Computed values

When ordered ZnSe0.75Te0.25 (P3m1) is calculated with r²SCAN, the unit-cell parameter a is 4.082 Å and the unit cell dimension c is 13.40 Å.

We ran GGA-PBEsol on MgHg4Te5 (I-4m2) and found that its unit-cell parameter a is 4.612 Å and its unit cell dimension c is 32.30 Å.

We ran GGA-PBE on HfZrNbN3 (Imm2) and found that its unit-cell parameter a is 3.199 Å, its cell parameter along the b axis is 4.503 Å, its unit cell dimension c is 9.645 Å, its density ρ is 9.671 g/cm3, its mean nearest-neighbour distance is 2.237 Å and its shortest interatomic distance is 2.212 Å.

We ran rev-vdW-DF2 on TaMoSe2Te2 (P3m1) (ε_biaxial = +1.2%, strain plane (0001)) and found that its unit-cell parameter a is 3.531 Å and its unit cell dimension c is 13.44 Å.

We ran PBE+D3(BJ) on BiSb3Se2Te4 (Pm) and found that its unit-cell parameter a is 7.308 Å, its cell parameter along the b axis is 4.215 Å, its unit cell dimension c is 10.12 Å, its density ρ is 6.819 g/cm3, its mean nearest-neighbour distance is 2.987 Å and its conventional unit cell angle β is 103.9 deg.

When In4TeSeS2 (P3m1) is calculated with PBE+D3(BJ), the unit-cell parameter a is 4.035 Å, the unit cell dimension c is 16.49 Å, the density ρ is 5.214 g/cm3, the mean nearest-neighbour distance is 2.650 Å and the mean In–neighbor distance (4 nearest neighbors) is 2.687 Å.

When the point defect S_N in Ca2InN (P21/m) (1 of 8 replaced) is calculated with GGA-PBE, the unit-cell parameter a is 3.571 Å, the cell parameter along the b axis is 5.069 Å, the unit cell dimension c is 10.30 Å, the average bond length at the dopant site (6 nearest neighbors) is 2.709 Å and the relative change in volume per atom is 2.493 %.

We ran GGA-PBE on Ga substituting for Si in GeSiN2O (Cm) (16.7% Ga) and found that its unit-cell parameter a is 5.731 Å, its cell parameter along the b axis is 9.273 Å, its unit cell dimension c is 5.087 Å, its average bond length at the dopant site (4 nearest neighbors) is 1.889 Å and its relative change in volume per atom is 3.224 %.